Crystal & Space group & Case & Functional & Remark & Result \\
\hline
LaLu3S4F4 & Imm2 & - & DFT-PBEsol & - & longitudinal sound speed in the polycrystalline material 4.821 km s⁻¹; polycrystalline shear wave velocity 2.527 km s⁻¹; Debye temperature (elastic) 330.7 K \\
HfTi$_{2}$SiC$_{4}$ & P3m1 & - & r2SCAN+D3(BJ)-ATM & - & formation energy -0.3 eV atom⁻¹ \\
Be5Pt & F-43m & -2.4% biaxial strain in the (001) plane & DFT-r2SCAN & - & crystal density 7.846 g/cm³; mean nearest-neighbor separation 2.170 Å; shortest bond length from Be to its first coordination sphere 2.046 Å; maximum distance from Be to its first-shell neighbors 2.547 Å; ε$_{⊥}$ (normal to the (001) plane) 0.639 % \\
Lu$_{2}$Sc$_{3}$AgSe$_{8}$ & R3m & - & DFT-r2SCAN & without LO-TO splitting & maximum zone-center phonon frequency (no LO-TO splitting) 282 cm⁻¹ \\
Y$_{3}$Sc$_{3}$AuSi$_{2}$ & P-62m & - & vdW-DF3-opt2 & - & density of states within about 0.2 eV of the Fermi energy 1.657 states/eV per atom \\
Al2BAs3 & P3m1 & +2% biaxial strain in the (0001) plane & DFT-HSE06 & - & computed E$_{g}$ 1.0 eV \\
YAl$_{3}$O$_{6}$ & R-3 & - & DFT-r2SCAN & - & average high-frequency dielectric constant 3.237; directionally averaged long-wavelength refractive index 1.799; refractive index difference n$_{e}$ − n$_{o}$ -0.102 \\
hexagonal close-packed Ir & - & under biaxial strain of +2.4% in the (11-20) plane & DFT-PBEsol & without LO-TO splitting & maximum zone-center phonon frequency (no LO-TO splitting) 175 cm⁻¹ \\
CaMgIn & I4/mmm & - & DFT-PBEsol & - & density of states within about 0.2 eV of the Fermi energy 0.676 states/eV per atom; isotropically averaged Drude plasma energy 4.747 eV; in-plane Drude plasma frequency 5.244 eV; intraband plasma frequency ω$_{p}$ (E ∥ c) 3.548 eV; orientation-averaged ρλ product 13.25 10⁻¹⁶ Ω m²; ρλ perpendicular to the c-axis 11.05 10⁻¹⁶ Ω m² \\
Mg$_{2}$Pd$_{3}$Sb & P-3m1 & under biaxial strain of +1.2% in the (0001) plane & HSEsol & - & average volume per atom 16 A^3/atom \\
Ba$_{2}$SrPbTe$_{2}$S$_{2}$ & P2/m & - & DFT-r2SCAN & doubtful & average electron effective mass 0.48 mₑ \\
ordered Ta$_{0.8}$Nb$_{0.2}$N & P-6m2 & - & SevenNet-l3i5 (machine-learned potential) & - & formation energy -1.2 eV atom⁻¹ \\